Calculated properties

We ran MACE-MPA-0 (machine-learned potential) on orthorhombic In$_{4}$Al$_{2}$B$_{2}$Sb$_{7}$As (Imm2, No. 44) and found that its bulk modulus B$_{0}$ is 48 GPa.
We ran MACE-MPA-0+D3(BJ) (machine-learned potential) on tetragonal ordered Si$_{0.5}$Ge$_{0.5}$S$_{2}$ (I4$_{1}$/a, No. 88) and found that its bulk modulus B$_{0}$ is 23 GPa.
When rhombohedral ordered Ta$_{0.75}$Nb$_{0.25}$C (R-3m, No. 166) is calculated with MACE-MPA-0 (machine-learned potential), the bulk modulus B$_{0}$ is 370 GPa.
When rhombohedral LaAuCu$_{2}$ (R3m, No. 160) is calculated with MACE-MPA-0 (machine-learned potential), the bulk modulus B$_{0}$ is 79 GPa.
We ran PBEsol on orthorhombic Rb$_{2}$PdO$_{2}$ (Immm, No. 71) and found that its bulk modulus B$_{0}$ is 59 GPa.
When orthorhombic W$_{3}$GeSi$_{5}$ (Fmm2, No. 42) is calculated with PET-OMat-S (machine-learned potential), the bulk modulus B$_{0}$ is 207 GPa.
We ran PBEsol on monoclinic HfMnO$_{4}$ (P2/c, No. 13) (remark: not the ground state) and found that its bulk modulus B$_{0}$ is 207 GPa.
We ran MACE-MPA-0+D3(BJ) (machine-learned potential) on TaCl3Br (C2/m) and found that its bulk modulus B$_{0}$ is 16 GPa.